DFT results

At the LAK on r²SCAN geometries level, an O atom (bonded to 3 Ga; to 3 Ga and 1 Zn without the defect; 2.78 Å from the defect) at an O vacancy (charge 0; the missing O was bonded to 3 Ga and 1 Zn; nearest metals Ga at 1.6 Å, Ga at 1.8 Å, Ga at 2.1 Å, Zn at 2.7 Å and Ga at 3.5 Å) in amorphous Ga-Zn-O with Ga:Zn = 5:1 (remark: such values missed their lab check; a learned potential made the glass) shows a ¹⁷O quadrupole coupling constant (C_Q) of 3.51 MHz.
According to HSE06 on r²SCAN geometries, an O atom (bonded to 3 In and 1 Ga; 2.79 Å from the defect) at an O vacancy (charge +2; the missing O was bonded to 4 In; nearest metals In at 2.3 Å, In at 2.3 Å, In at 2.5 Å, In at 2.7 Å and Ga at 3.8 Å) in amorphous In-Ga-O with In:Ga = 2:1 (remark: such values missed their lab check; a learned potential made the glass) has a ¹⁷O quadrupole coupling constant (C_Q) of -3.36 MHz.
According to HSE06 on r²SCAN geometries, an O atom (bonded to 2 In and 1 Zn; 1.98 Å from the defect) at interstitial H (charge +1; as a hydroxyl; nearest metals Zn at 2.4 Å, Zn at 2.5 Å, Zn at 2.5 Å, In at 2.6 Å and In at 3.0 Å) in amorphous In-Ga-Zn-O (In:Ga:Zn = 2:1:2) (remark: such values missed their lab check; a learned potential made the glass; includes a lasting rearrangement of the glass) has a ¹⁷O quadrupole coupling constant (C_Q) of 5.24 MHz.
According to HSE06 on r²SCAN geometries, an O atom (bonded to 3 In at 2.07 to 2.20 Å) in amorphous In-Zn-O with In:Zn = 5:1 (no defects, quench #6) (remark: such values missed their lab check; a learned potential made the glass) has a ¹⁷O quadrupole coupling constant (C_Q) of 2.40 MHz.